crystal & space group & method & result \\
\hline
Sc2MoAl3 & R-3m & r²SCAN & quadrupole coupling size (Mo) 0.963 MHz; highest NQR line (Mo) 0.289 MHz; field gradient Vzz (Al) -3.95 ×10²¹ V/m²; field gradient's asymmetry (Al) 0.11; quadrupole coupling size (Al) 14.0 MHz; highest NQR line (Al) 4.19 MHz \\
tetragonal Ca-Pt-Al compound CaPt2Al2 & I4/mmm & r²SCAN & quadrupole coupling size (Al) 0.347 MHz; highest NQR line (Al) 0.104 MHz \\
tetragonal Mn4OF6 & P42/nmc & r2SCAN+U & quadrupole coupling size (O) 0.449 MHz; highest NQR line (O) 0.135 MHz \\
orthorhombic CsLaCdSe3 (cesium lanthanum cadmium selenide) & Cmcm & r2SCAN+rVV10 & quadrupole coupling size (La) 23.7 MHz; highest NQR line (La) 4.61 MHz; field gradient Vzz (Cd) -7.95 ×10²¹ V/m²; field gradient's asymmetry (Cd) 0.03 \\
tetragonal Mo-Ni compound MoNi4 & I4/m & r²SCAN & quadrupole coupling size (Ni) 7.15 MHz; highest NQR line (Ni) 3.74 MHz \\
orthorhombic Ca-La-Ni-Cu compound CaLaNiCu & Amm2 & r²SCAN & quadrupole coupling size (La) 20.8 MHz; highest NQR line (La) 4.36 MHz; field gradient Vzz (Ni) 4.27 ×10²¹ V/m²; field gradient's asymmetry (Ni) 0.68; quadrupole coupling size (Ni) 16.7 MHz; highest NQR line (Ni) 8.99 MHz \\
monoclinic C3H16As2N2O8 & C2/c & r2SCAN+rVV10 & quadrupole coupling size (N) 1.29 MHz; highest NQR line (N) 1.10 MHz \\
CsIn2Sn2Br7 & Imm2 & r2SCAN+rVV10 & quadrupole coupling size (In) 82.2 MHz; highest NQR line (In) 13.2 MHz; field gradient Vzz (Sn) -9.23 ×10²¹ V/m²; field gradient's asymmetry (Sn) 0.30 \\